We ran optB88-vdW//rev-vdW-DF2 on the reaction SiH4* + F* → SiH3* + HF* on Ru/Si-terminated CsCl-type RuSi(110) precovered with 12.3 F per nm² (0.97 nm² cell) (remark: the same calculation in rev-vdW-DF2 missed its lab check on clean surfaces' barriers; the surface itself rearranges; the layer rearranges into a lower form than its reference; an adsorbed state may be short-lived; only a state on top of the layer, and a chemisorbed one may have been missed; it may split as it lands; the layer has a lower arrangement that the search missed; may include a further rebuilding of the surface) and found that its activation energy Ea (reference: reactants adsorbed separately) is 1.85 eV.
When an isolated 1.67 nm thick (100) slab of PtAl₂ [Fm3̄m] (11 atomic layers, both faces Al-terminated, 300 K, current along [011]) is calculated with r²SCAN (remark: not checked against measurements), the Sharvin conductance per unit width is 16.3 G₀/nm, the ballistic conductance per unit cross-sectional area is 0.754 ×10¹⁵ S/m², the ratio of ballistic conductance per cross-sectional area to that of the bulk is 0.847 and the conductivity relative to bulk at the same constant relaxation time is 0.784.
When the dissociation of adsorbed Al(CH₃)₂Cl into adsorbed Al(CH₃)Cl and CH₃ on the Al/Ni-terminated NiAl(110) surface bearing 8.5 CO per nm² (0.94 nm² cell) is calculated with rev-vdW-DF2 (remark: this method missed its lab check on clean surfaces' barriers; the barrier may be too high, as the path starts above the reactants' lowest state; it binds differently on the clean surface), the ΔEa,app (covered − clean), with gas-phase reference states is 1.05 eV.
We ran PBEsol on HSE06 geometries on F on O's site next to Si on Hf's site in monoclinic HfO2 [P21/c] (charge 0, spin 1/2, on the O site with 3 Hf at a mean 2.08 Å, about C1 symmetry, nucleus: O with 1 Si at 1.72 Å and 3 Hf at 2.19 to 2.37 Å, 1.72 Å from the atom with the most spin) and found that its a_iso(¹⁷O) is -44.6 MHz, its axial component of the ¹⁷O hyperfine tensor, (A∥ − A_iso)/2 is -5.71 MHz, its ¹⁷O quadrupole coupling constant is -2.84 MHz and its Voronoi spin population of the atom is 0.041 electrons.
We ran RPBE ΔSCF on r2SCAN+rVV10 geometries on an F atom (bonded to Ti of the surface; accepting an H bond from N; one of 2 alike) of reacted F2 (split into 2 × F (on Ti)) on (111) surface of TiN with a full NH overlayer where the next nitrogen layer would lie (coverage 1.08 per nm²) (remark: its lab check passed, but had no case like this; an idealized termination; other products may be lower) and found that its binding energy of the F 1s photoemission line (zero at the Fermi level, calibrated using one measured line) is 683.76 eV.
When an Al atom (bonded to 3 O at 1.80 Å; 1.8 Å from the defect's centre; 2.2 Å into the amorphous Al2O3 from the interface) at an O vacancy (charge +1; spin moment 1 μB; 2.6 Å into the amorphous Al2O3 from the interface) in a stack of amorphous Al₂O₃ film on amorphous SiO₂ is calculated with HSE (remark: one small model of the interface), the ground-state IAO charge of Al is 0.97 e.
We ran HSE06-D3(BJ)//r2SCAN+rVV10 with a ωB97M-V cluster correction on the etch step (*O)2SiF2 + HF(g) → (*O)SiF3 + *OH (HF breaking the Si-O back bond; once the site has reacted with 2 HF) on α-quartz SiO₂(0001), fully dehydroxylated, Si–O–Si bridged (1.44 nm² cell) (remark: r2SCAN+rVV10 missed its lab check on barriers) and found that its activation energy from the adsorbed state is 0.91 eV, its barrier height relative to the separated reactants is 0.68 eV and its backward barrier is 0.93 eV.
When an In atom (bonded to 5 O; 3.66 Å from the defect) at an O vacancy with one H 2.9 Å away (charge -1; as H on metal; the missing O was bonded to 1 Ga and 3 Zn; the metals nearest to the vacant site are Zn at 1.7 Å, Ga at 1.7 Å, Zn at 1.7 Å, Zn at 2.6 Å and Zn at 2.9 Å) in amorphous oxide with a metal composition of In:Ga:Zn = 1:3:6 is calculated with HSE06 on r2SCAN geometries (remark: such values missed their lab check, which had only other elements; a learned potential made the glass; metals trap two of the electrons, and in HSE06 such forms are almost never as stable as charge +1), the C_Q(¹¹⁵In) is 237 MHz.
We ran rev-vdW-DF2 on SiBr₃N(CH₃)₂(ads) on the mixed Mo–Si termination of tetragonal MoSi₂(110) (remark: an adsorbate has partly split) and found that its nearest-neighbor distance from adsorbate Si to surface Si is 2.51 Å, its smallest bond length between Br of the adsorbate and Mo of the surface is 2.63 Å, its d_max(C-N) within the adsorbate is 1.47 Å, its r(N–Si) within the adsorbate is 1.74 Å and its d_max(Si-Br) within the adsorbate is 2.84 Å.
We ran HSE06 on r2SCAN geometries on an O atom (of a hydroxyl; neighbours In at 2.07 Å (which has 6 O), In at 2.17 Å (5 O); H at 0.979 Å; 0.98 Å from the defect) at interstitial H (charge +1; as a hydroxyl; nearest metals In at 2.5 Å, In at 2.5 Å, In at 2.7 Å, Zn at 3.0 Å and In at 3.3 Å) in amorphous In-Ga-Zn oxide (In:Ga:Zn = 2:1:2) (remark: such values missed their lab check; a learned potential made the glass) and found that its ¹⁷O C_Q is -5.52 MHz and its asymmetry parameter of the nuclear quadrupole interaction is 0.64.
When a silicon atom occupying an yttrium lattice site complexed with a silicon atom occupying an yttrium lattice site (Si_Y–Si_Y) in cubic Y₂O₃ (charge +1, spin 1/2, on the Y site with 6 O at a mean 2.28 Å and the Y site with 6 O at a mean 2.28 Å, about C1 symmetry, nucleus: O with 4 Y at 2.20 to 2.33 Å, 3.99 Å from the atom with the most spin) is calculated with DD-PBE0 on HSE06 geometries (remark: this charge is never the stable one), the a_iso(¹⁷O) is -14.0 MHz, the axial component of the ¹⁷O hyperfine tensor, (A∥ − A_iso)/2 is -2.59 MHz, the ¹⁷O quadrupole coupling constant is -0.73 MHz and the Voronoi spin population of the atom is 0.057 electrons.
When an O vacancy with added N near the interface of monoclinic HfO2(001) on amorphous SiO2 (0.6 Å into the amorphous SiO2 from interface 1) is calculated with HISS (remark: one site in one model; shallow levels aren't counted; the defect moves or rebonds away from this site; includes a wider rearrangement of the stack; a more oxidized form may be more stable; its depth differs with its charge), the preferred charge state with EF at the top of the valence band of monoclinic HfO₂ is 3 e and the stable charge with the Fermi level at the CBM of monoclinic HfO₂ is -1 e.